Computed values

formula & space group & case & method & remark & result & measured \\
\hline
Nb2S5 & Pmmn & - & RPBE & doubtful: it includes the strain energy of another functional's geometry & formation enthalpy -0.57 eV per atom & - \\
TaNb3Sb4 & Pmm2 & - & DFT-PBE & - & D_calc 9.171 g/cc; mean nearest-neighbour distance 2.805 Å; lattice parameter a 3.730 Å; unit-cell parameter b 3.744 Å; c-axis length 12.28 Å; average nearest-neighbor distance at the 6-coordinate Sb site 2.813 Å & - \\
Pb2ZrTiO6 (PZT 50/50) & Pmm2 & - & DFT-HSE06 & doubtful: the step to a band edge, which was taken from another method's bands, may not hold here & theoretical band gap Eg 3.60 eV & - \\
Zr4Al3 & P6/mmm & ε_biax = -1.2% in the (0001) plane & DFT-r2SCAN & - & volume 19.4 Å3/atom & - \\
In3P2Sb & P3m1 & - & revTPSS & doubtful: it includes the strain energy of another functional's geometry & formation enthalpy -0.07 eV per atom & - \\
VW4N5 & P-6m2 & -1.5% biaxial strain in the (0001) plane & DFT-PBE & - & out-of-plane strain ε⊥ for the (0001) orientation 0.994 % & - \\
TiMo3N2 & Imm2 & - & DFT-PBEsol & - & lattice parameter a 4.203 Å; unit-cell parameter b 4.220 Å; c-axis length 7.892 Å; D_calc 8.630 g/cc; mean nearest-neighbour distance 2.065 Å; shortest bond length from Mo to its first coordination sphere 2.069 Å & - \\
ZnHg3Se4 & P-43m & - & PET-OMat-S (machine-learned potential) & - & formation enthalpy -0.31 eV per atom & - \\
HfCl3 & P63/mcm & at 2 GPa & DFT (LDA) & doubtful & density of states within about 0.2 eV of the Fermi energy 0.352 states/eV per atom & - \\
Pb2TiSnO6 & P4mm & -2% uniaxial strain along [110] & rVV10 & - & E(ε) − E(0) 2.744 meV per atom; uniaxial normal stress (compression negative) -3.052 GPa & - \\
In4Ga2P5As & Pm & +2% biaxial strain in the (100) plane & DFT-PBE & - & volume 25.4 Å3/atom & - \\
Ba2CaTa3O9 & P4/mmm & - & PW91 & doubtful & density of states within about 0.4 eV of the Fermi energy 0.227 states/eV per atom & - \\
Co4GeSi3 & R3 & - & rev-vdW-DF2 & - & theoretical band gap Eg 0.00 eV & - \\
LuScO3 & R3m & - & DFT-PBE & - & average electron effective mass 0.91 m0 & - \\
SrCaVO4 & I4mm & - & DFT (LDA) & - & density of states within about 0.2 eV of the Fermi energy 0.326 states/eV per atom; spin polarisation in the vicinity of the Fermi level 79.03 %; highest spin moment of any atom 0.673 μB & - \\
SnO (tin monoxide) & - & freestanding sheet, ε = +3% along the shortest lattice translation, zero transverse strain & DFT-r2SCAN & - & uniaxial stress as force per unit width (positive for tension) 1.237 N/m & - \\
NbWAl10 & P312 & ε_biax = +3% in the (0001) plane & MACE-MPA-0 (machine-learned potential) & - & E(ε) − E(0) 21.33 meV per atom; average of the two in-plane principal stresses (tension taken as positive) 6.835 GPa & - \\
GeSi3C3Sn & Pmm2 & +1.5% strain applied along the [100] axis & PET-MAD-S 1.6 (machine-learned potential) & - & volume 13.6 Å3/atom & - \\
In4ISe2S & Cm & at 4 GPa & rev-vdW-DF2 & - & density of states within about 0.2 eV of the Fermi energy 0.389 states/eV per atom & - \\
wurtzite silicon carbide & - & wurtzite input cell & DFT-PBE & - & theoretical lowest direct bandgap 3.903 eV & SiC (3C, F-43m): smallest direct gap 6.0 eV (298 K) \\
IF3 (iodine trifluoride) & Cmc2_1 & - & rev-vdW-DF2 & - & volume 17.7 Å3/atom & - \\
NbSiC2 & P3m1 & - & DFT-PBE & - & density of states within about 0.4 eV of the Fermi energy 0.368 states/eV per atom & - \\
NbMoN2 & P-3m1 & - & PET-MAD-S 1.6 (machine-learned potential) & - & elastic modulus C44 262.8 GPa & - \\
Cd3ZnS4 & P3m1 & ε_biax = -2.4% in the (0001) plane & DFT (LDA) & - & harmonic mean of the directional hole effective masses 0.338 m0; E(ε) − E(0) 9.472 meV per atom; average of the two in-plane principal stresses (tension taken as positive) -2.717 GPa & - \\